DFT results

Q: What does r²SCAN ΔSCF on r²SCAN+rVV10 geometries give for an O atom (bonded to C, and to Al of the surface; one of 2 alike) of intact adsorbed CO2 on pristine α-Al2O3(0001) (adsorbed at an areal density of 0.73/nm²)?
A: The core-level O 1s binding energy (from the vacuum level of the adsorbate-free surface, calibrated to one measured line) is 538.22 eV, the core-level O 1s binding-energy shift (relative to the substrate's own line) is 2.88 eV, the initial-state part of the O 1s shift (relative to the substrate's own line) is 2.16 eV and the final-state (screening) part of the O 1s shift (relative to the substrate's own line) is 0.72 eV.

Task: estimate the PBEsol ΔSCF on r²SCAN+rVV10 geometries result for an O atom (in C9H21O6Ti; bonded to 2 O) of the adsorbed product of the step O-Ti(OiPr)3* + O3 → O-Ti(OiPr)2(OCMe2-OOOH)* (earlier: Ti(OiPr)4 binds at O-H and loses OiPr as iPrOH) on hydroxylated anatase TiO2(001), with 4.7 terminal OH per nm² (coverage 0.78 per nm²) (remark: its lab check passed, but had no case like this; the real surface's full reconstruction is left out; the product may have lower forms; less sure, as electrons probably drifted into a level that the hole pulls down).
Answer: core-level O 1s binding energy (from the vacuum level of the adsorbate-free surface, calibrated to one measured line) 539.83 eV and core-level O 1s binding-energy shift (relative to the substrate's own line) 4.14 eV

Task: estimate the HSE06 ΔSCF on r²SCAN+rVV10 geometries result for a surface O atom (bonded to 2 Ga, and to Cl of the adsorbate; 0.3 Å below the adsorbate-free surface's top heavy atom) beside intact adsorbed Cl2 on bare a-InGaZnO4 (adsorbed at an areal density of 0.86/nm²) (remark: its lab check passed, but had no case like this; one small patch, and a learned potential made the glass; partly dissociated, with a bond stretched by over 18%; at best metastable, as a reacted form is lower).
Answer: core-level O 1s binding energy (from the vacuum level of the adsorbate-free surface, calibrated to one measured line) 537.20 eV and core-level O 1s binding-energy shift (relative to the substrate's own line) 1.15 eV

Q: What does PBEsol ΔSCF on r²SCAN+rVV10 geometries give for an O atom (in C10H18HfNO; bonded to C and Hf; accepting an H bond from O) of the adsorbed product of the step O-Hf(C5H5)(NMe2)2* + iPrOH → O-Hf(C5H5)(NMe2)(OiPr)* + HNMe2 (earlier: HfCp(NMe2)3 binds at O-H and loses NMe2 as HNMe2) on hydroxylated α-cristobalite SiO2(101) (single silanols, 4.9 OH/nm²) (adsorbed at an areal density of 0.61/nm²) (remark: its lab check passed, but had no case like this; the product may have lower forms)?
A: The core-level O 1s binding energy (from the vacuum level of the adsorbate-free surface, calibrated to one measured line) is 537.00 eV and the core-level O 1s binding-energy shift (relative to the substrate's own line) is -0.94 eV.

Task: estimate the RPBE ΔSCF on r²SCAN+rVV10 geometries result for an O atom (in OS; bonded to S, and to Ru of the surface) of reacted SOCl2 (split into OS (on Ru) and 2 × Cl (on Ru)) on clean Ru(0001) surface (adsorbed at an areal density of 0.99/nm²) (remark: other products may be lower).
Answer: core-level O 1s binding energy (from the Fermi level, calibrated to one measured line) 529.84 eV

Q: What does r²SCAN ΔSCF on r²SCAN+rVV10 geometries give for a surface O atom (bonded to 3 Hf; 2.0 Å below the surface's top heavy atom; one of 3 alike) of hydroxylated monoclinic HfO2(-111) surface (2.3 terminal OH/nm², 2.3 bridging OH/nm²) (remark: its lab check passed, but had no case like this)?
A: The core-level O 1s binding energy (from the vacuum level, calibrated to one measured line) is 534.75 eV, the core-level O 1s binding-energy shift (relative to the substrate's own line) is -0.45 eV, the initial-state part of the O 1s shift (relative to the substrate's own line) is -0.62 eV and the final-state (screening) part of the O 1s shift (relative to the substrate's own line) is 0.17 eV.

Q: What does RPBE ΔSCF on r²SCAN+rVV10 geometries give for an O atom (in O3Ru; bonded to Ru, and to Rh of the surface; one of 2 alike) of reacted RuO4 (split into O3Ru (on Rh) and O (on Rh)) on clean Rh(111) surface (adsorbed at an areal density of 1.01/nm²) (remark: its lab check passed, but had no case like this; other products may be lower)?
A: The core-level O 1s binding energy (from the Fermi level, calibrated to one measured line) is 529.72 eV.

Task: estimate the r²SCAN ΔSCF result for an O atom (bonded to 3 Hf at 2.04 to 2.24 Å; 4.7 Å into the monoclinic HfO2(001) from the electrode's outer plane) in a stack of monoclinic HfO2(001) between Ti3AlC(001) electrodes (remark: atoms' shifts narrowly missed their lab check; one small model of the interface; the stack's own moments are left out; the oxide's binding energies are probably too high).
Answer: core-level O 1s binding energy (from the Fermi level, calibrated to one measured line) 531.59 eV

Task: estimate the RPBE ΔSCF on r²SCAN+rVV10 geometries result for an O atom (bonded to C, and to Si of the surface) of intact adsorbed HCOOH on clean Si-Co-Si trilayer-terminated CoSi2(111) (adsorbed at an areal density of 0.91/nm²) (remark: its lab check passed, but had no case like this; at best metastable, as a reacted form is lower).
Answer: core-level O 1s binding energy (from the Fermi level, calibrated to one measured line) 532.98 eV

Task: estimate the r²SCAN ΔSCF on r²SCAN+rVV10 geometries result for an O atom (in HO2; bonded to O, and to 2 Zr of the surface; accepting an H bond from O) of reacted H2O2 (split into HO2 (on Zr) and H (on O)) on OH-terminated m-ZrO2(-111) (4.5 bridging OH nm⁻²) (adsorbed at an areal density of 0.75/nm²) (remark: its lab check passed, but had no case like this; other products may be lower; less sure, as electrons probably drifted into a level that the hole pulls down).
Answer: core-level O 1s binding energy (from the vacuum level of the adsorbate-free surface, calibrated to one measured line) 536.90 eV, core-level O 1s binding-energy shift (relative to the substrate's own line) 2.24 eV and final-state (screening) part of the O 1s shift (relative to the substrate's own line) 0.55 eV

Q: What does r²SCAN ΔSCF give for the mean line of the regular O atoms 3 to 5.5 Å from the metal in the amorphous SiO2 in a stack of amorphous HfO2 and amorphous SiO2 between TiN(001) electrodes with 1.7 more O per nm² (remark: one small model of the interface; the oxide's binding energies are probably too high)?
A: The core-level O 1s binding energy (from the Fermi level, calibrated to one measured line) is 532.67 eV.

Q: What does r²SCAN ΔSCF on r²SCAN+rVV10 geometries give for a surface O atom (bonded to H and Si, and to B of the adsorbate; donating an H bond to O; 0.1 Å below the adsorbate-free surface's top heavy atom) beside intact adsorbed BF3 on (OH + H)/Si(100)-(2×1) (one pair per dimer, all OH on one side of the row) (adsorbed at an areal density of 0.85/nm²) (remark: its lab check passed, but had no case like this)?
A: The core-level O 1s binding energy (from the vacuum level of the adsorbate-free surface, calibrated to one measured line) is 538.23 eV.

Task: estimate the r²SCAN ΔSCF on r²SCAN+rVV10 geometries result for an O atom (bonded to P) of gaseous butylphosphonic acid (BuPO3H2) (single molecule in vacuum).
Answer: core-level O 1s binding energy (from the vacuum level, calibrated to one measured line) 536.72 eV, core-level O 1s binding-energy shift (relative to O bonded to 2 H in gaseous H2O) -3.18 eV, initial-state part of the O 1s shift (relative to O bonded to 2 H in gaseous H2O) -1.37 eV and final-state (screening) part of the O 1s shift (relative to O bonded to 2 H in gaseous H2O) -1.81 eV

Q: What does r²SCAN ΔSCF on r²SCAN+rVV10 geometries give for an O atom (bonded to H and C) of intact adsorbed HCOOH on clean Co(0001) surface (adsorbed at an areal density of 1.19/nm²)?
A: The core-level O 1s binding energy (from the Fermi level, calibrated to one measured line) is 533.33 eV.

Q: What does RPBE ΔSCF on r²SCAN+rVV10 geometries give for an O atom (bonded to 2 Si; one of 4 alike) of gaseous octamethylcyclotetrasiloxane (OMCTS) (single molecule in vacuum)?
A: The core-level O 1s binding energy (from the vacuum level, calibrated to one measured line) is 536.90 eV and the core-level O 1s binding-energy shift (relative to O bonded to 2 H in gaseous H2O) is -3.00 eV.

Q: What does r²SCAN ΔSCF give for an added O atom (bonded to 1 Ti at 1.89 Å and 2 Hf at 2.00 to 2.05 Å; 1.7 Å into the amorphous HfO2 from the electrode's outer plane) at interstitial O (1.7 Å into the amorphous HfO2 from the electrode's outer plane) in a stack of TiN(001)/a-HfO2/TiN(001) stack (remark: atoms' shifts narrowly missed their lab check; one small model of the interface; the stack has a lower, rebuilt form; includes a wider rearrangement of the stack; atoms move off their sites; the oxide's binding energies are probably too high)?
A: The core-level O 1s binding energy (from the Fermi level, calibrated to one measured line) is 530.47 eV.

Task: estimate the RPBE ΔSCF on r²SCAN+rVV10 geometries result for an O atom (in C2H5O; bonded to C, and to W of the surface) of reacted Si(OEt)4 (split into C6H15O3Si (on W) and C2H5O (on W)) on clean W(110) surface (adsorbed at an areal density of 0.88/nm²) (remark: its lab check passed, but had no case like this; other products may be lower).
Answer: core-level O 1s binding energy (from the Fermi level, calibrated to one measured line) 531.08 eV

Q: What does PBEsol ΔSCF on r²SCAN+rVV10 geometries give for an O atom (bonded to 2 H, and to Mg of the surface; donating an H bond to O) of intact adsorbed H2O on bare MgO(100) surface (adsorbed at an areal density of 0.71/nm²)?
A: The core-level O 1s binding energy (from the vacuum level of the adsorbate-free surface, calibrated to one measured line) is 537.83 eV and the core-level O 1s binding-energy shift (relative to the substrate's own line) is 3.79 eV.

Task: estimate the PBEsol ΔSCF on r²SCAN+rVV10 geometries result for a surface O atom (bonded to 2 Zn, and to Mo of the adsorbate; 1.7 Å below the adsorbate-free surface's top heavy atom) beside reacted MoO2Cl2 (split into ClMoO2 (on F, O and Zn) and Cl (on Zn)) on fluorinated wurtzite ZnO(10-10), with 11.9 F per nm² (coverage 0.75 per nm²) (remark: its lab check passed, but had no case like this; the surface is metastable, as it has a lower form; other products may be lower).
Answer: core-level O 1s binding energy (from the vacuum level of the adsorbate-free surface, calibrated to one measured line) 537.92 eV and core-level O 1s binding-energy shift (relative to the substrate's own line) 0.73 eV

Task: estimate the RPBE ΔSCF on r²SCAN+rVV10 geometries result for a surface O atom (bonded to 3 Mo, and to Al of the adsorbate; 0.2 Å above the adsorbate-free surface's top heavy atom; one of 2 alike) beside reacted AlMe3 (split into C2H6Al (on O) and CH3 (on Mo)) on 0.5 ML O(3-fold hollow)/Mo(110)-(2×1) (adsorbed at an areal density of 0.89/nm²) (remark: its lab check passed, but had no case like this; other products may be lower).
Answer: core-level O 1s binding energy (from the Fermi level, calibrated to one measured line) 530.78 eV

Task: estimate the PBEsol ΔSCF on r²SCAN+rVV10 geometries result for an O atom (bonded to C) of intact adsorbed CO on bare TiN(100) (coverage 0.86 per nm²) (remark: its lab check passed, but had no case like this).
Answer: core-level O 1s binding energy (from the Fermi level, calibrated to one measured line) 533.07 eV